First-principles data

| compound | space group | case | theory | remark | result |
|---|---|---|---|---|---|
| CaSn4Te5 | Immm | - | r2SCAN with spin–orbit coupling | The undoped crystal's own electrons and holes change the coefficient by 10 μV/K or more up to 10¹⁸ per cm³ at 600 K and up to 10¹⁹ at 900 K, and the second set's often at heavier doping and lower temperature too. Those values hang on the gap, and on giving electrons and holes the same relaxation time. r2SCAN usually makes a gap too narrow. HSE06 gives these bands a gap of 0.40 eV | c-axis Seebeck coefficient α$_{c}$ (undoped, T = 900 K) 73 uV/K |
| YOsB4 | Pbam | - | r2SCAN meta-GGA | - | electric field gradient V$_{zz}$ at Os 7.08 ×10²¹ V/m²; EFG asymmetry (Os) 0.52; Os quadrupolar coupling magnitude 147 MHz; max. NQR freq. (Os) 76.9 MHz |
| bismuth indium selenide Bi$_{3}$InSe$_{6}$ | R3m, No. 160 | - | r2SCAN with spin–orbit coupling | The undoped crystal's own electrons and holes change the coefficient by 10 μV/K or more up to 10¹⁸ per cm³ at 300 K, up to 10¹⁹ at 600 K and up to 10²⁰ at 900 K, and the second set's often at heavier doping and lower temperature too. Those values, of which some even have their sign reversed, hang on the gap, and on giving electrons and holes the same relaxation time. r2SCAN usually makes a gap too narrow. HSE06 gives these bands a gap of 0.29 eV | c-axis Seebeck coefficient α$_{c}$ (undoped, T = 600 K) 133 uV/K; c-axis Seebeck coefficient α$_{c}$ (undoped, T = 900 K) 172 uV/K |
| Sc$_{5}$IrAg$_{4}$ intermetallic | P4/mmm, No. 123 | - | r2SCAN meta-GGA | - | electric field gradient V$_{zz}$ at Ir -4.63 ×10²¹ V/m²; EFG asymmetry (Ir) 0.00; Ir quadrupolar coupling magnitude 91.4 MHz; max. NQR freq. (Ir) 45.7 MHz |
| junction between Al$_{0.25}$Ga$_{0.75}$N and In$_{0.375}$Al$_{0.625}$N (substrate: ZnO(0001)) | - | - | HSE06 with spin–orbit coupling | this method failed a lab check: barrier for holes | valence band offset of Al$_{0.25}$Ga$_{0.75}$N with respect to In$_{0.375}$Al$_{0.625}$N 0.074 eV |
| yttrium platinum germanide YPtGe$_{2}$ | Immm, No. 71 | valence-band holes | HSE06 with spin–orbit coupling | - | thermopower at 600 K for a doping level of 1e+18 cm⁻³ 7 uV/K; thermopower at 600 K for a doping level of 1e+19 cm⁻³ 7 uV/K; thermopower at 600 K for a doping level of 1e+20 cm⁻³ 7 uV/K; thermopower at 600 K for a doping level of 1e+21 cm⁻³ 9 uV/K |
| Ni$_{6}$RhPd intermetallic | P4/mmm, No. 123 | - | r2SCAN with spin–orbit coupling | - | local orbital moment on Rh for spin quantisation along the c axis 0.073 μ_B; local orbital moment on Pd for spin quantisation along the c axis 0.031 μ_B; orbital moment of Rh for a-axis magnetisation 0.070 μ_B; orbital moment of Pd for a-axis magnetisation 0.025 μ_B |
| Hf2FeCo2IrAl2 | P-4m2 | 193Ir Mössbauer spectrum | r2SCAN meta-GGA | - | quadrupole splitting ΔE$_{Q}$ of Ir 0.77 mm/s; electric field gradient V$_{zz}$ at Ir 4.66 ×10²¹ V/m²; EFG asymmetry (Ir) 0.64 |
| Mg$_{2}$GaSbN$_{4}$ | Pmn2$_{1}$, No. 31 | iron on the magnesium site (Fe$_{Mg}$), μ$_{i}$ fixed by the host's decomposition phases | r2SCAN with HSE06 band edges | - | formation energy (E$_{F}$ = E$_{g}$/2) 0.44 eV |
| Pr3RuCl3 | Pnma | - | r2SCAN+rVV10 | - | total density of states (TDOS) at E$_{F}$ 0.32 per eV per atom; Sommerfeld parameter γ from the bare DOS at E$_{F}$ 5.32 mJ/(mol K²); net magnetisation without the 4f contribution 0.00 μB per formula unit |
| Pd$_{2}$PtSn$_{8}$ intermetallic | P-1, No. 2 | - | r2SCAN meta-GGA | - | electric field gradient V$_{zz}$ at Pt 6.28 ×10²¹ V/m²; EFG asymmetry (Pt) 0.54 |
| pseudowollastonite-type BaGeO3 | C2/c | Co on Ge's site, site 8f at 0.12 0.46 0.25, in the growth that favours it most | r2SCAN with HSE06 band edges | - | formation energy (E$_{F}$ = E$_{g}$/2) 0.97 eV |
| amorphous As39Te61 | - | - | r2SCAN meta-GGA | - | ε(0) 22.629 |
| manganese iridium germanide MnIrGe$_{2}$ | Pmmn, No. 59 | - | r2SCAN with spin–orbit coupling | - | orbital magnetic moment of manganese with spins along the b axis 0.035 μ_B; orbital magnetic moment of iridium with spins along the b axis 0.014 μ_B; orbital moment of Mn for a-axis magnetisation 0.031 μ_B |
| CoFeCr4S8 | F-43m | - | r2SCAN meta-GGA | - | saturation magnetisation μ_0M_s 0.24 T |
| Ga-terminated Ti$_{2}$GaC (0001)/Zn (0001) interface | - | - | r2SCAN+rVV10 | - | work of adhesion (capped at twice the metal surface energy) 1.31 J m-2 |